Calculated properties

Task: estimate the transition-state theory on optB88-vdW//r2SCAN+rVV10 result for the reaction O-H* + Hf(NMe2)4 → O-Hf(NMe2)3* + HNMe2 (Hf(NMe2)4 = tetrakis(dimethylamido)hafnium) at a full inhibitor layer of (3-aminopropyl)triethoxysilane (bound by APTES + H* → SiC7H18NO2* + C2H6O; 1.7 per nm²) on amorphous HfO2 with 6.7 OH/nm² (1.19 nm² slab cell, gas phase at 10 Pa) (remark: not checked against measurements; from a constrained structure, not a true saddle; one patch of a glass that a learned potential made; the separated products may be too high; the true top may be higher; with estimated vibrations).
Answer: log10 of the net turnover frequency in s⁻¹ at 150 °C, neglecting competing reactions -10.9, log10 of the net turnover frequency in s⁻¹ at 250 °C, neglecting competing reactions -9.8 and log10 of the net turnover frequency in s⁻¹ at 350 °C, neglecting competing reactions -9.1

Task: estimate the transition-state theory on optB88-vdW//r2SCAN+rVV10 result for the reaction Ru(tmm)(CO)3 → Ru(tmm)(CO)2* + CO* (Ru(tmm)(CO)3 = tricarbonyl(trimethylenemethane)ruthenium) at a full inhibitor layer of diethyl disulfide (bound by Et2S2 → 2 C2H5S*; 2.8 per nm²), less one molecule per cell, on bare TiN(100) (1.78 nm² cell, gas at 10 Pa) (remark: not checked against measurements; a higher saddle may lie on the way; no saddle was found; other bonds change too; the product can fall back, so it assumes a further step that takes 1 s; the products lie above the transition state; with estimated vibrations).
Answer: log10 of the net turnover frequency in s⁻¹ at 150 °C, neglecting competing reactions -20.4, log10 of the net turnover frequency in s⁻¹ at 250 °C, neglecting competing reactions -19.1 and log10 of the net turnover frequency in s⁻¹ at 350 °C, neglecting competing reactions -18.2

Task: estimate the transition-state theory on optB88-vdW//r2SCAN+rVV10 result for the reaction C4H9S* → C4H9* + S* at a full inhibitor layer of butanethiol (bound by BuSH → C4H9S* + ½ H2; 6.1 per nm²) on clean tungsten (110) surface (1.48 nm² supercell) (remark: r2SCAN+rVV10 missed its lab check on layers' densities and losses; the products may lie far above their lowest places; with estimated vibrations).
Answer: log10(k_−1/s⁻¹) for the reverse step at 250 °C 6.1

Q: What does transition-state theory on optB88-vdW//r2SCAN+rVV10 give for the reaction O-H* + SiHCl3 → O-SiHCl2* + HCl on amorphous SiO2 with 4.1 OH/nm² (1.45 nm² slab cell, gas phase at 10 Pa) (remark: r2SCAN+rVV10 missed its lab check on sticking probabilities; a lower path may exist; one patch of a glass that a learned potential made; the adsorbed and transition states count from slightly different forms of the surface; the reference surface relaxed to a lower form; the slab has a lower form)?
A: The log10 of the net turnover frequency in s⁻¹ at 150 °C, neglecting competing reactions is -3.7.